First-principles data

orthorhombic Li3ClI2 (100) (space group Imm2) (6.4 Å film) was studied in HSE06, where its calculated energy band gap equals 5.46 eV. Within HSE06, the (10-10) surface of NbIrIn (space group P-62m) (20.0 Å film) is found to have a calculated energy band gap of 0.00 eV. trigonal InSnSb (11-20) (space group P3m1) (4.3 Å film) was studied in HSE06 (remark: doubtful), where its calculated energy band gap equals 0.27 eV. Within HSE06, a (100)-oriented slab of LaPdGaAl2 (about 9 Å thick ({100} on the underlying tetragonal axes), with Si for the outermost Al) is found to have a calculated energy band gap of 0.00 eV. trigonal NiAgCu4 (11-20) (space group P-3m1) (7.8 Å film) was studied in HISS, where its calculated energy band gap equals 0.00 eV. Within LDA, a (110)-oriented slab of CoPt5 (about 8 Å thick ({100} on the underlying cubic axes), with Ir for the outermost Co) is found to have a calculated energy band gap of 0.00 eV. The (101) surface of Nb5In (space group P4/mmm) (9.6 Å film) was studied in HISS, where its calculated energy band gap equals 0.00 eV. Within HSEsol, hexagonal ScPdGa (11-20) (space group P-6m2) (6.5 Å film) is found to have a calculated energy band gap of 0.00 eV. Within HISS, monoclinic FeAsO4 (010) (12.2 Å film) (remark: not the ground state) is found to have a calculated energy band gap of 4.56 eV. Within HSEsol, orthorhombic ordered Mg0.5Hg0.5S (110) (space group Pmc2_1) (10.6 Å film) is found to have a calculated energy band gap of 2.54 eV. Within GW (G0W0 from r²SCAN), ullmannite-type IrSbSe (001) (12.4 Å film) is found to have a calculated energy band gap of 0.98 eV. tetragonal Ta3Cr (110) (space group P4/mmm) (8.9 Å film) was studied in HSE06, where its calculated energy band gap equals 0.00 eV.